TiCoGe [Pnma] by HSEsol -> volume per atom 13.1 Å³ per atom
GaAlIn₂Zr₂Ta₂ [No. 99], 1:1 superlattice by WC -> DOS near E_F (about ±0.4 eV) 0.516 states/eV per atom
PtCuSc₃ [No. 13], 2:2 superlattice by OFR2 (remark: doubtful: it includes the strain energy of another functional's geometry) -> ΔE_f -0.59 eV per atom
Ba2GaNbO6 [Fm-3m] by N12 -> ΔE_f -2.68 eV per atom